{"compound": "O vacancy in the near-interface region of crystalline monoclinic HfO2(001) on amorphous SiO2", "system": "0.6 Å into the amorphous SiO2 from interface 1, at a site bonded to 1 Hf + 1 Si, Fermi level at the VBM of monoclinic HfO2, against O2 molecules", "method": "HISS", "remark": "one site in one model; not checked against measurements", "formation energy of the defect with charge q = +2 [eV]": -3.92, "formation energy of the defect with charge q = +1 [eV]": 1.64, "formation energy of the defect with charge q = 0 [eV]": 5.65, "formation energy of the defect with charge q = -1 [eV]": 11.82, "formation energy of the defect with charge q = -2 [eV]": 18.72}
{"compound": "gas-phase dissociative electron attachment e⁻ + Mo(NtBu)2H2 → Mo(NtBu)2H⁻ + H", "method": "r2SCAN-D4//ωB97X-D3(BJ)", "remark": "not checked against measurements; a ground state's spin is unsure", "thermochemical threshold Eth(0 K) [eV]": 1.82}
{"compound": "otherwise H-covered Si(001)-2×1 with rebonded SB steps", "system": "reaction SiH3CH3(g) → SiH3* + CH3* (dissociative adsorption) at two neighbouring rebonded atoms at a step's foot (bare Si and bare Si), 4.73 nm² cell", "method": "r2SCAN+rVV10", "remark": "not checked against measurements", "adsorption energy before reaction (negative if bound) [eV]": -0.30, "ΔE_rxn from the separated reactants to the product [eV]": -2.50}
{"compound": "loss of CO⁺ from gaseous RhCl(CO)2⁺ to leave neutral RhCl(CO)", "method": "ωB97M-V//ωB97X-D3(BJ)", "remark": "not checked against measurements; a ground state's spin is unsure", "energy of dissociation at 0 K [eV]": 6.67}